DFT results

According to r2SCAN+rVV10, a 4-atom Rh cluster on clean h-La2O3(0001) (lowest-energy flat-lying configuration) has a minimum Rh-Rh interatomic distance in the cluster of 2.50 angstrom, a d_min to surface O of 2.03 angstrom, a Q_Bader of the cluster of -0.05 e, a Hirshfeld net spin population N↑ − N↓ of the cluster of 5.6 Bohr magnetons and an adhesion energy relative to the free cluster frozen in its supported geometry (positive = bound) of 5.57 eV.